Cd₄GeSiO₈ in P2/m, using the Cd₄SnSiO₈ cell parameters by hybrid DFT (HSE06) → electron effective mass 0.21 m_0
LiOsCl₆ in R3̄ by DFT (r2SCAN) → electron effective mass 1.08 m_0
CsZnP in P-6m2 by DFT (r2SCAN) (remark: doubtful) → electron effective mass 0.22 m_0
ordered GeSe₀.₅Te₀.₅ in Cm by DFT (PBEsol) (remark: doubtful) → electron effective mass 0.21 m_0
silver thioarsenate (Ag₃AsS₄) in Pmn2₁, sheared by +2.25% between the [100] and [010] axes by DFT (PBEsol) (remark: doubtful: the gap is so narrow that the bands may be inverted) → electron effective mass 0.08 m_0
SrCaNI in P6̄m2 by DFT (r2SCAN) → electron effective mass 0.67 m_0
CAuClSe in Cmcm, ε_biax = -1.5% in the (010) plane by TASK → electron effective mass 0.99 m_0
C₄H₁₀N₄O₂ in P1̄ by HSE06+D3 → electron effective mass 1.12 m_0
CuBS₂ in P2₁, uniaxial strain ε = -0.75% along [001] by DFT (r2SCAN) → electron effective mass 0.81 m_0
Sb4SSe3Te2 in R3m, -3% biaxial strain in the (0001) plane by r2SCAN+rVV10 → electron effective mass 0.26 m_0
Na2ZnSiTe4 in I-4, at 2 GPa by rev-vdW-DF2+U → electron effective mass 1.07 m_0
C4H4N8 in P21/c, at 2 GPa by TASK → electron effective mass 1.51 m_0
Tl2O2ClBr in Pmm2 by r2SCAN+D3(BJ) → electron effective mass 0.24 m_0
C₄H₁₀F₄GeS₂ in P2₁/c, at 3 GPa by HISS → electron effective mass 1.84 m_0
N-niobium pentoxide, ε_biax = +3% in the (100) plane by r2SCAN+rVV10 → electron effective mass 0.67 m_0; vs lab value: Nb2O5 (α): electron mass 4 m_e (oxygen-deficient, n-type, Seebeck effect)
HgZrF₆ in P3̄1c by DFT (PBEsol) → electron effective mass 0.79 m_0
In₂Se₅ in Cc, uniaxial strain ∥ [100]: -3%, transverse dimensions constant by rev-vdW-DF2 → electron effective mass 0.23 m_0
Co₄P₄Se₃S in R3, using the Rh₄P₄Se₃S cell parameters by DFT (r2SCAN) (remark: doubtful) → electron effective mass 3.01 m_0
NiPtO4 in P-3m1 by hybrid DFT (HSE06) → electron effective mass 1.12 m_0
CrGaB₂O₆ in R3̄, uniaxial strain ε = +2.25% along [0001] by AK13 (remark: doubtful) → electron effective mass 4.59 m_0
BaCa₃Ge₄O₁₂ in Pm, ε_biax = -1.2% in the (100) plane by DFT (PBEsol) → electron effective mass 0.41 m_0
Hg4SnTe4Se in Cm by GLLB-SC → electron effective mass 0.15 m_0
C8H2Cl4O4 in C2/m, at 4.5 GPa by r2SCAN+D3(BJ) (remark: doubtful) → electron effective mass 2.04 m_0
GaAl₃P₂Sb₂ in Amm2 by DFT (r2SCAN) (remark: doubtful) → electron effective mass 0.18 m_0
NaLiWO₄ in I4̄, using the NaLiCrO₄ cell parameters by hybrid DFT (HSE06) (remark: doubtful) → electron effective mass 1.69 m_0
Cd₃MgS₂Te₂ in Pmm2, ε_biax = -1.6% in the (100) plane by BLYP+D3 → electron effective mass 0.12 m_0
HfS2 in P42/nmc by DFT (r2SCAN) → electron effective mass 0.48 m_0
Rb₂PdH₆ in Fm3̄m, ε_biax = +1% in the (001) plane by mBJ (remark: doubtful) → electron effective mass 1.11 m_0
B₂Sc₃N₄P in I4̄m2 by rMS-RPBEl → electron effective mass 0.54 m_0
alpha-strontium metasilicate, uniaxial strain ε = +1.2% along [010] by DFT (r2SCAN) → electron effective mass 0.47 m_0
Ag₂CdZn₃Ga₂S₈ in P1, uniaxial strain ε = -1.5% along [010] by DFT (r2SCAN) → electron effective mass 0.19 m_0
TiGa₂F₈ in C2/m by DFT (r2SCAN) (remark: doubtful) → electron effective mass 3.37 m_0